Computed values

Mo2CrB2(100) surface in P4/mbm, tetragonal, Cr-terminated, with B beneath by r2SCAN -> work function Φ 4.10 eV
TaIr(101) surface in Pmma, orthorhombic, Ir-terminated, with Ta beneath by r2SCAN -> work function Φ 4.69 eV
Pd5Ge(001) surface in C2/m, monoclinic, terminated by 2 Pd, with Pd beneath by r2SCAN -> work function Φ 4.51 eV
Ba2Ir3O10(001) surface in C2/m, monoclinic, Ba-terminated, with BaO2 beneath by r2SCAN -> work function Φ 3.12 eV
Ca2In(100) surface in Pnma, orthorhombic, Ca-terminated, with Ca beneath by r2SCAN -> work function Φ 2.44 eV
KMo6S8 in R-3, (10-11) surface, ending in S over MoS by r2SCAN -> work function Φ 5.48 eV
MgNb2S4(100) surface in Pnnm, orthorhombic, terminated by half a layer of MgNb2, with 2 S, 2 S, MgNb2 and 2 S beneath by r2SCAN -> work function Φ 4.00 eV
CaZnGe(10-10) surface in P63/mmc, hexagonal, terminated by half a layer of Ca, with ZnGe beneath by r2SCAN -> work function Φ 2.03 eV
CoGa4(100) surface in Im-3m, cubic, terminated by half a layer of Co, with 4 Ga beneath by r2SCAN -> work function Φ 4.34 eV
LaPt4In(110) surface in F-43m, cubic, terminated by half a layer of Pt, with LaPt2In beneath by r2SCAN -> work function Φ 3.98 eV
La5Rh2(100) surface in C2/c, monoclinic, La-terminated, with Rh beneath by r2SCAN -> work function Φ 2.48 eV
L12 VCo3(100) surface, VCo-terminated, with 2 Co beneath by r2SCAN -> work function Φ 4.45 eV
NbNiP2(101) surface in Pnma, orthorhombic, NiP-terminated, with Ni beneath by r2SCAN -> work function Φ 4.68 eV
L11 PtAg in R-3m, (10-11) surface, ending in Ag over Pt by r2SCAN -> work function Φ 4.42 eV
TiIr(100) surface in P4/mmm, tetragonal, Ti-terminated, with Ir beneath by r2SCAN -> work function Φ 3.80 eV
V4AlC2P(10-10) surface in P-6m2, hexagonal, terminated by P (out of V2P), with 2 V (out of V2Al) and 2 C beneath by r2SCAN -> work function Φ 4.71 eV
NiTa3S6 in P6322, (0001) surface, ending in 3 S over 3 Ta by r2SCAN -> work function Φ 5.99 eV
SnP in I4mm, (110) surface, ending in SnP over SnP by r2SCAN -> work function Φ 4.29 eV
Ni8Pd(110) surface in I4/mmm, tetragonal, terminated by 3 Ni, with 3 Ni beneath by r2SCAN -> work function Φ 4.93 eV
InTeSe3(100) surface in P21/m, monoclinic, Se-terminated, with Te, Se and In beneath by r2SCAN+rVV10 -> work function Φ 5.46 eV
LuCu5 in F-43m, (100) surface, ending in Cu over 2 Cu by r2SCAN -> work function Φ 4.44 eV
SmRu2Ge2 in I4/mmm, (001) surface, ending in Sm over Ge by r2SCAN -> work function Φ 2.26 eV
YNiGe(101) surface in Pnma, orthorhombic, Y2NiGe-terminated, with NiGe beneath by r2SCAN -> work function Φ 2.97 eV
Sc3Te(001) surface in Cmcm, orthorhombic, ScTe-terminated, with Sc beneath by r2SCAN -> work function Φ 3.22 eV